Computed values

1. Bi$_2$Sb$_4$Se$_9$, atomically thin sheet: PET-OMAD-S (machine-learned potential) heat of formation -0.28 eV/atom
2. Sn2CGe (R3m), (11-20) surface, 7.8 Å film: LDA surface energy per unit area 0.78 J/m²
3. CdSn5O6 (Pm), N substituting for O (site 3 of 6), 8.33% N: PBE+D3(BJ) unit-cell edge length a 5.994 Å, b 3.921 Å, c-axis lattice parameter 8.855 Å, average distance from the dopant site to its 4 nearest neighbors 2.194 Å, change in average atomic volume -0.819 %
4. Cs5Sr2Bi2Sb (I4mm): PET-OMat-S+D3(BJ) (machine-learned potential) heat of formation -0.55 eV/atom
5. PdNiGeSi(100) slab (Pmn2$_1$), 5.2 Å film: BLYP (remark: doubtful: it includes the strain energy of another functional's geometry) surface energy per unit area 0.95 J/m²
6. ZrSc$_5$VTe$_2$ (Amm2): r²SCAN average distance d$_{avg}$ from Sc to the 2 nearest atoms 2.906 Å
7. TiVO$_4$(100) slab (I-4m2), 3.8 Å film: PBE work function Φ 4.76 eV
8. FeCo$_2$Zn (P4/mmm): PBE bulk modulus K 163 GPa